Computed values

formula; space group; case; method; remark; E_form [eV/atom]
full-Heusler Cu₂MnIn; -; -; DFT-LDA; doubtful: it includes the strain energy of another functional's geometry; 0.19
Sr2Pd4As2SbP; P4mm; 1 + 1 superlattice; r2SCAN meta-GGA; doubtful: it includes the strain energy of another functional's geometry; -0.84
TaInS₂; P-6m2, hexagonal; -; rSCAN; doubtful: it includes the strain energy of another functional's geometry; -1.04
RbCaYTe₃; Cmcm, orthorhombic; -; MACE-MPA-0 (machine-learned potential); -; -1.34